First-principles data

Crystal	Space group	Theory	Remark	net magnetization [μB per atom]
chekhovichite (Bi2Te4O11)	-	hybrid DFT (HSE06)	-	0.0
Mg2GeO4	Pnma	r2SCAN+rVV10	-	0.0
NbCoO4	C2/m	r2SCAN+rVV10	-	0.0
Cu2AgSbS4	I-42m	hybrid DFT (HSE06)	-	0.0
YInO3	R-3	DFT (r2SCAN)	-	0.0
spinel Co3O4	-	DFT (r2SCAN)	-	0.0
SbTe2Se6	P-31m	r2SCAN+rVV10	-	0.0
BeMo4C2	Cmcm	DFT (r2SCAN)	-	0.0
Fe3Zr2Ge	P6_3/mmc	DFT (r2SCAN)	-	0.8
SnHgCa	P6_3mc	DFT (r2SCAN)	-	0.0
alpha-AgMgSb	-	DFT (r2SCAN)	-	0.0
schafarzikite-type MgSb2O4	-	hybrid DFT (HSE06)	-	0.0
monazite-type YPO4	-	DFT (r2SCAN)	-	0.0
CoW3B3	Cmcm	DFT (r2SCAN)	-	0.0
Al10Fe2La	Cmcm	DFT (r2SCAN)	-	0.0
TaSi	Pnma	DFT (r2SCAN)	-	0.0
Mg6Li	R-3	DFT (r2SCAN)	-	0.0
HfSe3	P2_1/m	optB86b-vdW	-	0.0
double perovskite OsNd2LiO6	-	DFT (r2SCAN)	4f moments left out	0.0
In2BAs3O12	P6_3/m	r2SCANh	-	0.0
Cd7CaO8	P-6m2	hybrid DFT (HSE06)	-	0.0
In3BiS6	Pnma	r2SCAN+rVV10	-	0.0
Y4TeS2	R-3m	r2SCAN+rVV10	the magnetic order is undecided	0.0
MoCa3O6	R-3	DFT (r2SCAN)	-	0.0